First-principles data

LAK on r2SCAN geometries predicts that a Zn atom (bonded to 4 O; 3.51 Å from the defect) at an O vacancy (charge 0; the missing O was bonded to 1 In, 1 Ga and 1 Zn; nearest metals Zn at 1.4 Å, Ga at 1.7 Å, In at 1.9 Å, Zn at 2.8 Å and Zn at 3.4 Å) in amorphous InGaZnO4 of low density (5.53 g/cm³) (remark: such values missed their lab check; a learned potential made the glass) has a ⁶⁷Zn quadrupolar coupling constant C_Q of 34.4 MHz.